## thermal ALD of RuAl on Al/Ru-terminated RuAl(110) from Ru(tmm)(CO)3, then Al(CH3)3, doses: 10 Pa for 2 s then 100 Pa for 10 s, with 5 s purges, tmm: trimethylenemethane
a mean-field microkinetic model on optB88-vdW//rev-vdW-DF2 (worse than guessing on published processes) results
remark: this model missed its lab check; the model has no sink for the precursor's carbon, so any that stays limits growth; no growth of RuAl, with solid C favoured; that may be false, as this functional puts deposition too far uphill; not yet steady
net Al growth per cycle at 100 °C: 0.013 atoms/nm²
net Ru growth per cycle at 100 °C: 0.00 atoms/nm²

## thermal ALD of Ni2Al3 on Al-terminated Ni2Al3(10-11) from NiCp2, then AlCl3, then H2, doses: 10 Pa for 2 s then 100 Pa for 10 s then 100 Pa for 10 s, with 5 s purges
a mean-field microkinetic model on r2SCAN+rVV10//rev-vdW-DF2 (worse than guessing on published processes) results
remark: this model missed its lab check; the model has no sink for the precursor's carbon, so any that stays limits growth; no growth of Ni2Al3; that may be false, as this functional puts deposition too far uphill
net Al growth per cycle at 100 °C: 0.00 atoms/nm²
net Ni growth per cycle at 100 °C: 0.00 atoms/nm²
net Al growth per cycle at 200 °C: 0.00 atoms/nm²
net Ni growth per cycle at 200 °C: 0.00 atoms/nm²
net Al growth per cycle at 300 °C: 0.00 atoms/nm²
net Ni growth per cycle at 300 °C: 0.00 atoms/nm²

## thermal ALD of Al3Sc on Al/Sc-terminated Al3Sc(111) from Sc(Me-amd)Cp2, then Al(C2H5)3, doses: 10 Pa for 2 s then 100 Pa for 10 s, with 5 s purges, Me-amd: N,N'-dimethylacetamidinate
a mean-field microkinetic model on rev-vdW-DF2 (worse than guessing on published processes) results
remark: this model missed its lab check; the model has no sink for the precursor's carbon, so any that stays limits growth; the cycles deposit an excess of the co-reactant's metal, with solid C favoured
net Al growth per cycle at 400 °C: 7.2 atoms/nm²

## thermal ALD of CuAl on Al/Cu-terminated η2-CuAl(001) (axes b < c < a) from Cu(hfac)(cod), then AlCl3, then H2, doses: 10 Pa for 2 s then 100 Pa for 10 s then 100 Pa for 10 s, with 5 s purges, cod: 1,5-cyclooctadiene, hfac: hexafluoroacetylacetonate
a mean-field microkinetic model on rev-vdW-DF2 (worse than guessing on published processes) results
remark: this model missed its lab check; the precursor already loosens a ligand as it lands; the model has no sink for the precursor's carbon, so any that stays limits growth; saturation is unsure, as dense layers rebuild the surface; no growth of CuAl, with solid Al2O3 favoured; that may be false, as this functional puts deposition too far uphill
net Al growth per cycle at 100 °C: 0.00 atoms/nm²
net Cu growth per cycle at 100 °C: 0.00 atoms/nm²
net Al growth per cycle at 200 °C: -0.016 atoms/nm²
net Cu growth per cycle at 200 °C: 0.00 atoms/nm²

## thermal ALD of NiAl on Al-terminated NiAl(100) from Ni(Me-amd)2, then Al(N(CH3)2)3, then H2, doses: 10 Pa for 2 s then 100 Pa for 10 s then 100 Pa for 10 s, with 5 s purges, Me-amd: N,N'-dimethylacetamidinate
a mean-field microkinetic model on r2SCAN+rVV10//rev-vdW-DF2 (worse than guessing on published processes) results
remark: this model missed its lab check; growth from the precursor alone may be false; the precursor already loosens a ligand as it lands; the model has no sink for the precursor's carbon, so any that stays limits growth; saturation is unsure, as dense layers rebuild the surface; unlimited, CVD-like growth from an endless supply of gas, off the film's composition, with solid C favoured
net Al growth per cycle at 100 °C: 0.00 atoms/nm²
net Ni growth per cycle at 100 °C: 0.33 atoms/nm²